Calculations on missing O atom with 2 F atoms added, near the boundary of amorphous Hf0.5Zr0.5O2 on amorphous SiO2 (in the amorphous Hf0.5Zr0.5O2, 1.2 Å away from interface 1) with r2SCAN (remark: one site in one model; includes a wider rearrangement of the stack; not checked against measurements) yield a total energy gain from adding 2 free F atoms, charge state 0 throughout of 12.62 eV and a passivation energy gain relative to 2 free F atoms (positive = bound), for the Fermi level at EC in a-Hf0.5Zr0.5O2 of 12.62 eV. With rev-vdW-DF2, we obtain for parallel two-layer GaS with the top layer sliding from BccB to CaaC over an AbbA bottom layer (at 4 GPa vertical pressure, sites listed from the bottom up, capitals for anions) (remark: not checked against measurements) a shear domain wall energy (Frenkel-Kontorova model) of 1.219 eV/nm, a line energy of a tensile domain wall in the Frenkel-Kontorova model of 1.964 eV/nm and a Frenkel–Kontorova soliton width for a tensile wall of 3.85 nm. Calculations on a polar o-phase (Pca21) ZrO2 (010) film with 6 layers of metal ions and vacuum on both sides (polar axis c, 2×1 cell, bare, doped with 2 N for O and 1 O vacancy per 54 Å² cell, dopants in the outermost cation layer) with r²SCAN+rVV10 (remark: not checked against measurements) yield a layer-resolved mean bond-vector change on doping, cation layer 1 from the dopant side of 0.46 Å, a layer-resolved mean bond-vector change on doping, cation layer 2 from the dopant side of 0.35 Å, a layer-resolved mean bond-vector change on doping, cation layer 3 from the dopant side of 0.40 Å, a layer-resolved mean bond-vector change on doping, cation layer 4 from the dopant side of 0.26 Å, a layer-resolved mean bond-vector change on doping, cation layer 5 from the dopant side of 0.08 Å and a layer-resolved mean bond-vector change on doping, cation layer 6 from the dopant side of 0.03 Å. With r²SCAN+rVV10, we obtain for the reaction OH(surface) + HF(g) → F(surface) + H2O(g) on F-for-OH exchanged Si(111) (5.2 per nm²) starting from one OH on every top Si (in-plane supercell area: 1.15 nm2) (remark: this method missed its lab check on metals) a mean reaction energy between zero coverage and this coverage of -0.32 eV and a ΔEr averaged over the coverage interval starting at 2.6 nm⁻² and ending at this coverage of -0.31 eV. With rev-vdW-DF2 on r²SCAN+rVV10 geometries, we obtain for the reaction La-O + HCl → La-Cl + H-O of one molecule with one La-O bond in amorphous LaAlO3 (at one 2.5 Å bond picked for a low transition state, with the attacked La bonded to 6 O, and the leaving O to 1 Al and 3 La at angles of 91°, 111° and 141° to the bond) (remark: the same calculation in r2SCAN+rVV10 missed its lab check on reaction energies; a learned potential made the glass; other bonds change too; the search is unsure in glasses with a metal; the molecule falls apart with no barrier) an overall reaction energy from the free gas molecule and guest-free glass to the product (negative if downhill) of -0.86 eV. Calculations on the band of the bend of CH bonded to two C, Ir and Ru (the 3rd highest in wavenumber of 3 such; 2 modes per cell) at the reacting site after the step Ru(EtCp)2 → C14H17Ru* + H* (Ru(EtCp)2 dissociates at a C-H bond of an ethyl's CH3) on bare Ir(111) (1.0 nm² cell) with rev-vdW-DF2 (remark: such values missed their lab check in r2SCAN+rVV10; the product may have lower forms) yield an ω_harm (intensity-weighted mean) of 492 cm⁻¹. With r2SCAN, we obtain for the polar Pca2₁ phase of HfO2 with 3.12 cat.% Ca and 3.12 cat.% Mo (zero stress, single Hf30CaMoO64 SQS, single domain, axis 1 ∥ long axis, axis 3 ∥ P (fluorite reference)) (remark: not checked against measurements) a piezoelectric modulus e33 of -1.44 C/m2, a piezoelectric modulus e31 of -2.54 C/m2, a piezoelectric modulus e32 of -1.69 C/m2, a piezoelectric modulus e15 of -0.38 C/m2 and a piezoelectric modulus e24 of 0.66 C/m2. Calculations on an NbOI2-type monolayer of NbOFCl (Cl and F on alternate bridges, with the metals paired across Cl) (lowest form kept from a search in a 2×1 cell, on the polar form's lattice, space group P2/m) with r²SCAN+rVV10 (remark: not checked against measurements; only roughly relaxed, and may have returned to the polar or another known form) yield a relative energy (polar phase set to zero) of -5 meV per 8-atom cell, a magnitude of the electrostatic potential drop across it of 0.00 V and a thickness between the outermost atomic planes of 3.90 Å. With HSE06, we obtain for fluorine interstitial defect in a-Ga-Zn-O, Ga/Zn = 1/5 (site where it relaxes to a fluoride ion in the -1 charge state, d(F–Ga) = 2.00 Å, d(F–Zn) = 2.04, 2.30 Å, EF = EC, μ_F = ½E(F2)) (remark: a learned potential made the glass; not checked against measurements; one site in one model) a formation energy in charge state -1 of -3.66 eV. With PBEsol ΔSCF on r²SCAN+rVV10 geometries, we obtain for a Br atom (bonded to Ti, and to 3 Mo of the surface; one of 2 alike) of intact adsorbed TiBr4 on bare Mo(110) slab (at a coverage of 0.89/nm²) (remark: not checked against measurements; partly dissociated, with a bond stretched by over 18%; at best metastable, as a reacted form is lower) a Br 3d5/2 binding energy shift relative to Br bonded to Ti in gas-phase TiBr4 (work function of the adsorbate-free surface added) of -1.36 eV. With HSE06, we obtain for F on C's site next to Ga on Si's site in 4H-SiC (P63mc) (4H polytype, charge +1, spin 1/2, on the hexagonal site of Si and the quasi-cubic site of C, about C1 symmetry, nucleus: F with 2 Si at 1.87 to 1.88 Å, part of the defect, 2.57 Å from the atom with the most spin) (remark: this charge is never the stable one; in a test radical the isotropic part was over 25% off the all-electron value) an isotropic ¹⁹F hyperfine coupling constant of 1667 MHz and an anisotropic ¹⁹F hyperfine constant b (A∥ = a + 2b) of 59.9 MHz. With HSE06, we obtain for F on O's site next to Mg on Hf's site in monoclinic HfO2 (P21/c) (charge 0, spin 1/2, on the O site with 3 Hf at a mean 2.08 Å, about C1 symmetry, nucleus: Mg with 1 F at 2.07 Å and 6 O at 2.13 to 2.40 Å, part of the defect, 2.17 Å from the atom with the most spin) (remark: this charge is never the stable one; the isotropic part lacks core polarization) a ²⁵Mg Fermi contact term a_iso of 2.11 MHz and a ²⁵Mg axial hyperfine parameter b (A∥ = a + 2b) of -0.27 MHz. With PBEsol ΔSCF on r²SCAN+rVV10 geometries, we obtain for a Si atom (bonded to 2 H and 2 N) of intact adsorbed SiH2(NEt2)2 on a-Al2O3 with OH coverage of 7.2 nm⁻² (at a coverage of 0.45/nm²) (remark: not checked against measurements; one small patch, and a learned potential made the glass; the surface is metastable, as it has a lower form) a Si 2p3/2 core-level binding-energy shift relative to Si bonded to 2 H and 2 N in gaseous SiH2(NEt2)2 of 0.26 eV. With ωB97X-D3(BJ), we obtain for the gas-phase ligand exchange HfI4 + SiH2Cl2 → HfHI3 + SiHCl2I a reaction entropy change ΔS at 298 K and a pressure of 1 bar of 28.1 J/(mol K) and a ΔZPE of reaction of -4.3 kJ/mol. Calculations on a defect pair of a substitutional indium impurity at the gallium site and a substitutional manganese impurity at the gallium site in wurtzite GaN (charge +1, spin 3/2, about C1 symmetry, nucleus: Ga with 4 N at 1.93 to 1.99 Å, 3.21 Å from the atom with the most spin) with HSE06 (remark: the isotropic part lacks core polarization) yield a gallium-69 hyperfine parameter along the principal axis of weakest coupling of 21.7 MHz, a ⁶⁹Ga principal hyperfine coupling constant (second largest in magnitude) of 22.1 MHz and a gallium-69 hyperfine parameter along the principal axis of strongest coupling of 27.6 MHz. Calculations on a W atom (in Cl3W; bonded to 3 Cl, and to 3 Pt of the surface) of the adsorbed product of the step WCl4* → WCl3* + Cl* (earlier: WCl5 dissociates at its bond to Cl) on bare Pt(111) slab (at a coverage of 0.94/nm²) with r²SCAN on r²SCAN+rVV10 geometries (remark: the program warned about the relaxation's electronic state; the product may have lower forms) yield a ground-state q_Bader(W) of 1.93 e, a final-state Bader charge of W, including the core-hole charge of 1.44 e and a ΔN_Bader of the adsorbate (core-hole state minus ground state, overestimates charge transfer) of 1.28.